Q: What does rev-vdW-DF2 give for beta′-MoO3?
A: The relative energy of a competing Pnma phase (this structure = 0) is 0.025 eV/atom, the relative energy of a competing Cmcm phase (this structure = 0) is 0.009 eV/atom and the relative energy of a competing P212121 phase (this structure = 0) is 0.003 eV/atom.